r2SCAN run on ZrNF (space group P21/c), (100) surface, ending in F over Zr, from the bulk band edges finished: electron affinity = 3.23 eV
DD-RSH-CAM run on HgCd₂SeS₂ (space group Cmc2₁), S vacancy (remark: further charges may be stable) finished: transition level above valence band (+2/0) = 1.18 eV, transition level below conduction band (+2/0) = 0.62 eV